DFT results

When the etch step (*O)2SiF(OH) + HF(g) + NH3(g) → (*O)2SiF2 + H2O(g) + NH3(g) (HF replacing OH, with NH3 as the proton's relay) on amorphous SiO₂ with a surface OH concentration of 4.1 × 10¹⁴ cm⁻² (at a site where one Si atom starts bonded to F at 1.59, O at 1.59, O at 1.61, O at 1.63 Å, 1.45 nm² cell) is calculated with RPBE//r²SCAN+rVV10 (remark: r2SCAN+rVV10 missed its lab check on barriers; a higher saddle may lie on the way; a lower path may exist; one patch of a glass that a learned potential made; one site of one small amorphous model; the reference surface relaxed to a lower form; the saddle covers only a later part of the step; the surface is metastable, as it has a lower form), the reaction barrier with respect to the adsorbed reactant is 0.63 eV, the TS energy relative to separated reactants is -0.13 eV and the overall energy barrier, desorption included (largest energy rise from any state to any later state) is 0.63 eV.